hydroxyl-covered monoclinic ZrO2(001) with 7.5 bridged OH groups per nm², gain peak (mostly the O-H stretch of OH bonded to two Zr) in the infrared difference spectrum (after less before, reacting groups only, field normal to the surface, 20 cm-1 line width) of the step O-H* + MoO2Cl2 → O-MoO2Cl* + HCl, 1.1 nm² cell; r2SCAN+rVV10 (remark: such values missed their lab check in r2SCAN+rVV10; the product may have lower forms); harmonic wavenumber: 3830 1/cm
bixbyite In2O3, tungsten–zinc complex (W_In–Zn_In), charge +2, on the In site with 6 O at 2.13 to 2.23 Å, atom: W with 6 O at 1.83 to 2.14 Å, part of the defect; r2SCAN meta-GGA; ground-state Bader charge of W: 3.03 e
wurtzite GaN (space group P63mc), F on N's site next to In on Ga's site, in its lowest form at each charge; r2SCAN meta-GGA (remark: not checked against measurements); lowest principal value of the force dipole tensor at defect charge q = +2, Fermi level at the top of the valence band (positive when it dilates the crystal): 12.1 eV; median eigenvalue of Pij for q = +2 and EF = Ev (positive = lattice expansion): 17.7 eV; largest principal elastic dipole component, q = +2, Fermi level referenced to and set at the VBM (positive sign for lattice dilation): 19.8 eV
GaAs, magnesium–oxygen complex (Mg_Ga–O_As), charge -2, Cs symmetry, local vibrational mode: the highest of 3; PBEsol at r2SCAN's lattice; harmonic vibrational frequency (64-site supercell, single k-point): 489 1/cm
diamond(001)-2×1, otherwise covered with H, reaction NH2* → NH2(g) (desorption of a radical) at a surface C atom, a neighbouring C bears H, 1.01 nm² cell; rev-vdW-DF2//r2SCAN+rVV10 (remark: not checked against measurements); calculated desorption energy: 4.15 eV
monoclinic HfO2 (space group P21/c), N on O's site next to Nb on Hf's site, in its lowest form at each charge; r2SCAN meta-GGA (remark: the supercell may bias an open shell's anisotropy; not checked against measurements); rate of change of the formation energy with equibiaxial tensile strain in (001), charge -1, Fermi level at the top of the valence band: -37 meV/%; dE_f/dε (uniaxial stress ∥ [100], tensile ε > 0, q = -1, EF = E_VBM): -55 meV/%
initially bare Ag(111), after adsorbing 6.9 O per nm², removal of one surface atom as AgO(g), 0.86 nm² cell; r2SCAN+rVV10 (remark: not checked against measurements; a rebuilt layer, which a real surface needn't reach; an upper bound); energy of removal at the most favourable site found, using surface ligands where any are needed: 4.57 eV
Ru(0001), with a quarter layer of O in hcp hollows (2×2), O atom (bonded to S) of intact adsorbed SO2, coverage 0.99 per nm²; r2SCAN+rVV10; interatomic distance between bonded O and S atoms: 1.45 angstrom; vertical distance above the highest heavy atom of the adsorbate-free surface: 2.0 angstrom
h-BN (space group P63/mmc, #194), nitrogen–oxygen complex (N_B–O_N), at the measured lattice, charge -1; r2SCAN meta-GGA; Q_B (Bader, single atom at r = 3.1 Å from the defect centre): 2.21 e; Q_B (Bader, single atom at r = 3.2 Å from the defect centre): 2.21 e; average partial charge from Bader analysis of 2 nitrogen atoms 3.2 Å away from the defect center: -2.23 e; Q_N (Bader, single atom at r = 3.5 Å from the defect centre): -2.21 e; Q_N (Bader, single atom at r = 3.6 Å from the defect centre): -2.22 e; Q_B (Bader, single atom at r = 5.1 Å from the defect centre): 2.22 e
initially clean amorphous InGaZnO4 in which O is replaced by 2 Br, 0.9 per square nanometre, recoil ejection of ZnBr from the surface, kick along the outward normal to the group ZnBr as a whole with ligands that it shared with its neighbours, which has 2 Zn-O, 1 Zn-Br and 1 Br-Zn bonds to the surface and whose Zn lies 1.53 Å below the highest atom, 1.16 nm² cell at 0 K, one trajectory after a recoil of 12.58 eV; r2SCAN molecular dynamics (remark: a learned potential made the glass); maximum displacement magnitude among slab atoms when the ZnBr has just cleared the surface: 0.97 angstrom
F-terminated α-quartz SiO2(0001) (9.7 F/nm²), etch step (*O)2SiF2 + HF(g) + NH3(g) → (*O)SiF3 + *OH + NH3(g) (HF breaking the Si-O back bond, with NH3 as the proton's relay), 1.44 nm² cell; r2SCAN+rVV10 (remark: this method missed its lab check on barriers; a barrierless path may exist; a higher saddle may lie on the way; the saddle covers only a later part of the step; the saddle covers only part of the step); backward activation energy Ea,b (adsorbed products as reference): 0.08 eV
cubic PbTe (111) surface (space group Fm-3m, #225), 18.9 Å slab, relaxed in the 1×1 cell, cut between atomic planes 1.89 Å apart, with Te outermost on one side and Pb on the other, on the side cut with Te outermost, for the Pb atom 1.50 Å below the outermost atom; r2SCAN meta-GGA (remark: may depend on the slab's thickness); outward displacement from the ideal bulk position: 0.64 angstrom; in-plane shift Δr∥ from the bulk lattice site: 0.00 angstrom; QTAIM atomic charge: 0.68 e; minimum Pb-Te distance: 3.06 angstrom